DFT results

crystal	case	functional	remark	result
Zr(NEtMe)4 adsorbed on GaN(0001), with NH2 on three in four of the top Ga atoms and NH3 on the rest	0.95 intact molecules per nm²	ωB97M-V//r²SCAN+rVV10	not checked against measurements; the slab has an unscreened polarization field	adsorbate binding energy E_b (more negative = stronger binding) -1.05 eV
ClF3 adsorbed on Ge(100)-(2×1), with one OH and one H on each dimer, and every OH on the same side of the row	coverage 0.78 per nm², intact	RPBE-D3//r²SCAN+rVV10	not checked against measurements; at best metastable, as a reacted form is lower in r2SCAN+rVV10	adsorbate binding energy E_b (more negative = stronger binding) -0.79 eV
CH3C(O)CHCCH2 adsorbed on Si-terminated IrSi(011) (axes b < a < c) precovered with 2.5 OH per nm²	slab cell with a surface area of 1.57 nm²	RPBE//rev-vdW-DF2	the same calculation in rev-vdW-DF2 missed its lab check on clean surfaces	adsorption energy ΔE_ads (exothermic negative) -1.32 eV; weakening of adsorption relative to the clean surface (positive if weaker) 0.22 eV
octafluorocyclobutane adsorbed on hydroxylated β-Ga2O3(010), with 5.8 terminal OH and 5.8 bridging OH per nm²	0.73 intact molecules per nm²	r²SCAN+rVV10	not checked against measurements	adsorbate binding energy E_b (more negative = stronger binding) -0.59 eV
atomic S on bare m-HfO2 (-111)	θ = 0.76 nm⁻²	RPBE-D3//r²SCAN+rVV10	not checked against measurements	adsorbate binding energy E_b (more negative = stronger binding) -2.32 eV
PF3 adsorbed on Ni-terminated δ-Ni2Si(100) (axes b < a < c) precovered with 1.9 PF3 per nm²	slab cell with a surface area of 1.05 nm²	RPBE//rev-vdW-DF2	the same calculation in rev-vdW-DF2 missed its lab check on clean surfaces	adsorption energy ΔE_ads (exothermic negative) -0.99 eV; weakening of adsorption relative to the clean surface (positive if weaker) 0.18 eV
SiMe3(NMe2) adsorbed on bare β-Si3N4(10-10)	0.76 intact molecules per nm²	HSE06-D3//r²SCAN+rVV10	not checked against measurements; a bond of the surface opens	adsorbate binding energy E_b (more negative = stronger binding) -3.27 eV
N2H4 adsorbed on a free monolayer of WS2	coverage 0.72 per nm², intact	RPBE-D3//r²SCAN+rVV10	not checked against measurements	adsorbate binding energy E_b (more negative = stronger binding) -0.27 eV
InMe3 adsorbed on bare GaP(110)	coverage 0.80 per nm², intact	RPBE-D3//r²SCAN+rVV10	the same calculation in r2SCAN+rVV10 missed its lab check; partly dissociated, with a bond stretched by over 18%; at best metastable, as a reacted form is lower in r2SCAN+rVV10	adsorbate binding energy E_b (more negative = stronger binding) -1.27 eV
Pt(MeCp)Me3 adsorbed on chlorinated rutile TiO2(110), with 2.6 terminal Cl and 2.6 bridging Cl per nm²	0.87 intact molecules per nm²	ωB97M-V//r²SCAN+rVV10	not checked against measurements; depends on the slab's thickness	adsorbate binding energy E_b (more negative = stronger binding) -1.06 eV
Si(OEt)4 adsorbed on Si(111), with one Cl on each top Si atom	0.87 intact molecules per nm²	HSE06-D3//r²SCAN+rVV10	not checked against measurements	adsorbate binding energy E_b (more negative = stronger binding) -0.67 eV
Al(EtCp) adsorbed on Al/Ru-terminated RuAl(110)	-	rev-vdW-DF2	this method missed its lab check	adsorption energy ΔE_ads (exothermic negative) -3.23 eV; E_f [reference phases: Al(s), CH4(g), H2(g)] 4.63 eV